Al4PAs2Sb (space group Pmm2), -0.5% uniaxial strain along [001] by GFN1-xTB (tight binding) => volume 22.3 Å^3/atom
GaO₄SrY (space group I4mm, #107) by PET-MAD-S 1.6 (machine-learned potential) => volume 12.5 Å^3/atom
MgSe₂Zn (space group P3m1, #156) by MACE-MPA-0+D3(BJ) (machine-learned potential) => volume 24.5 Å^3/atom
P₂Re (space group P6₃/mmc, #194) by PET-OMat-S (machine-learned potential) => volume 15.9 Å^3/atom
AsIn₃Sb₂ (space group I4̄m2, #119) by PBEsol => volume 32.5 Å^3/atom
GaIn₃S₂Te₂ (space group P3m1, #156), +1.5% (0001) biaxial strain by PBE+D3(BJ) => volume 30.0 Å^3/atom
Al₂Ni₂PtRu (space group P4mm, #99) by PET-OMat-S (machine-learned potential) => volume 12.9 Å^3/atom
In2Al3PAs4 (space group Cm) by PBE+D3(BJ) => volume 24.4 Å^3/atom
HfSi₂Ti (space group P2₁/m, #11), -0.8% [100] uniaxial strain by PET-OMAD-S (machine-learned potential) => volume 15.6 Å^3/atom
Mn3Al (space group I4/mmm), +2% biaxial strain in the (001) plane by PBEsol => volume 12.0 Å^3/atom
NbO₆TaTi (space group C2/m, #12) by PBEsol => volume 11.3 Å^3/atom
Ta3Nb3Sn2 (space group Pmm2), -2% uniaxial strain along [100] by PET-OMat-S (machine-learned potential) => volume 18.8 Å^3/atom